At the r²SCAN shifted to the HSE06 gap level, Mg2AlO2(BO3) (space group Pbam) shows a direct absorption edge (α = 1 μm⁻¹) of 7.36 eV, a calculated absorption onset relative to the band gap of 0.09 eV, a direct absorption edge (α = 10 μm⁻¹) of 8.02 eV, an α<sub>direct</sub> at λ = 589 nm of 0.00 per μm and an ideal solar conversion efficiency of a 0.5 micron thick PV cell without phonon-assisted absorption of 0.0 %.
According to r²SCAN shifted to the HSE06 gap, Ce<sub>4</sub>Si<sub>3</sub>S<sub>12</sub> (space group R3c) has a direct absorption edge (α = 1 μm⁻¹) of 3.05 eV, a calculated absorption onset relative to the band gap of 0.04 eV, a direct absorption edge (α = 10 μm⁻¹) of 4.95 eV, an α<sub>direct</sub> at λ = 589 nm of 0.00 per μm and an ideal solar conversion efficiency of a 0.5 micron thick PV cell without phonon-assisted absorption of 3.1 %.
According to r²SCAN+U+rVV10 shifted to the HSE06 gap, Na<sub>2</sub>Mn<sub>2</sub>(C<sub>2</sub>O<sub>4</sub>)(SO<sub>3</sub>)<sub>2</sub>·2H<sub>2</sub>O (space group C2/c) has a direct absorption edge (α = 1 μm⁻¹) of 4.54 eV, a calculated absorption onset relative to the band gap of 0.84 eV, a direct absorption edge (α = 10 μm⁻¹) of 6.64 eV, an α<sub>direct</sub> at λ = 589 nm of 0.00 per μm and an ideal solar conversion efficiency of a 0.5 micron thick PV cell without phonon-assisted absorption of 0.2 %.
At the r²SCAN+rVV10 shifted to the HSE06 gap level, C<sub>4</sub>H<sub>4</sub>N<sub>4</sub>O (space group P2<sub>1</sub>/c) shows a direct absorption edge (α = 1 μm⁻¹) of 4.84 eV, a calculated absorption onset relative to the band gap of 0.07 eV, a direct absorption edge (α = 10 μm⁻¹) of 6.08 eV, an α<sub>direct</sub> at λ = 589 nm of 0.00 per μm and an ideal solar conversion efficiency of a 0.5 micron thick PV cell without phonon-assisted absorption of 0.0 %.
At the r²SCAN shifted to the HSE06 gap level, SnAl<sub>2</sub>Na<sub>2</sub>S<sub>6</sub> (space group C2/m) shows a direct absorption edge (α = 1 μm⁻¹) of 3.29 eV, a calculated absorption onset relative to the band gap of 0.66 eV, a direct absorption edge (α = 10 μm⁻¹) of 3.55 eV, an α<sub>direct</sub> at λ = 589 nm of 0.00 per μm and an ideal solar conversion efficiency of a 0.5 micron thick PV cell without phonon-assisted absorption of 2.8 %.
At the r²SCAN+rVV10 shifted to the HSE06 gap level, vanadium oxytrifluoride (VOF<sub>3</sub>) (space group P2<sub>1</sub>/c) shows a direct absorption edge (α = 1 μm⁻¹) of 5.44 eV, a calculated absorption onset relative to the band gap of 0.04 eV, a direct absorption edge (α = 10 μm⁻¹) of 5.73 eV, an α<sub>direct</sub> at λ = 589 nm of 0.00 per μm and an ideal solar conversion efficiency of a 0.5 micron thick PV cell without phonon-assisted absorption of 0.0 %.
According to r²SCAN shifted to the HSE06 gap, La<sub>2</sub>BaF<sub>8</sub> (space group C2/m) has a direct absorption edge (α = 1 μm⁻¹) of 9.16 eV, a calculated absorption onset relative to the band gap of 0.06 eV, a direct absorption edge (α = 10 μm⁻¹) of 9.41 eV, an α<sub>direct</sub> at λ = 589 nm of 0.00 per μm and an ideal solar conversion efficiency of a 0.5 micron thick PV cell without phonon-assisted absorption of 0.0 %.
According to r²SCAN shifted to the HSE06 gap, Ca<sub>4</sub>O<sub>3</sub>F<sub>2</sub> (space group C2/m) has a direct absorption edge (α = 1 μm⁻¹) of 5.73 eV, a calculated absorption onset relative to the band gap of 0.09 eV, a direct absorption edge (α = 10 μm⁻¹) of 6.21 eV, an α<sub>direct</sub> at λ = 589 nm of 0.00 per μm and an ideal solar conversion efficiency of a 0.5 micron thick PV cell without phonon-assisted absorption of 0.0 %.
At the r²SCAN+rVV10 shifted to the HSE06 gap level, C11H16Ag4I4N4 (space group P2/c) shows a direct absorption edge (α = 1 μm⁻¹) of 3.58 eV, a calculated absorption onset relative to the band gap of 0.02 eV, a direct absorption edge (α = 10 μm⁻¹) of 4.26 eV, an α<sub>direct</sub> at λ = 589 nm of 0.00 per μm and an ideal solar conversion efficiency of a 0.5 micron thick PV cell without phonon-assisted absorption of 1.0 %.
According to r²SCAN+rVV10 shifted to the HSE06 gap, Ba<sub>2</sub>OSe (space group I-42d) has a direct absorption edge (α = 1 μm⁻¹) of 3.53 eV, a calculated absorption onset relative to the band gap of 0.14 eV, a direct absorption edge (α = 10 μm⁻¹) of 3.94 eV, an α<sub>direct</sub> at λ = 589 nm of 0.00 per μm and an ideal solar conversion efficiency of a 0.5 micron thick PV cell without phonon-assisted absorption of 1.1 %.
At the r²SCAN shifted to the HSE06 gap level, sodium yttrium orthosilicate (NaYSiO<sub>4</sub>) (space group Pnma) shows a direct absorption edge (α = 1 μm⁻¹) of 6.74 eV, a calculated absorption onset relative to the band gap of 0.67 eV, a direct absorption edge (α = 10 μm⁻¹) of 7.48 eV, an α<sub>direct</sub> at λ = 589 nm of 0.00 per μm and an ideal solar conversion efficiency of a 0.5 micron thick PV cell without phonon-assisted absorption of 0.0 %.
At the r²SCAN shifted to the HSE06 gap level, GaGdRb<sub>2</sub>Si<sub>4</sub>O<sub>12</sub> (space group C2/c) shows a direct absorption edge (α = 1 μm⁻¹) of 6.51 eV, a calculated absorption onset relative to the band gap of 0.61 eV, a direct absorption edge (α = 10 μm⁻¹) of 7.78 eV, an α<sub>direct</sub> at λ = 589 nm of 0.00 per μm and an ideal solar conversion efficiency of a 0.5 micron thick PV cell without phonon-assisted absorption of 0.0 %.